With HSE06 on r2SCAN geometries, we obtain for an O atom (bonded to 1 In and 2 Ga; to 1 In, 1 Ga and 1 Zn without the defect; 1.63 Å from the defect) at an O vacancy (charge +2; the missing O was bonded to 2 Ga and 1 Zn; nearest metals Ga at 1.8 Å, Zn at 1.9 Å, Ga at 2.7 Å, In at 3.1 Å and Zn at 3.1 Å) in amorphous In-Ga-Zn oxide (In:Ga:Zn = 1:3:6) (remark: such values missed their lab check; a learned potential made the glass) a ¹⁷O C_Q of 5.64 MHz.